crystal	system	theory	interatomic distance of the newly created In-Si bond in the reaction product [Å]	interatomic distance of the newly created Cl-Si bond in the reaction product [Å]
Cl/Si(001)-(2×1), Cl-covered everywhere but the reaction site	reaction InCl3(g) → InCl2* + Cl* (dissociative adsorption) at the two atoms of one dimer (bare Si and bare Si), slab model with a 2.36 nm² lateral cell	r2SCAN+rVV10	2.59	2.06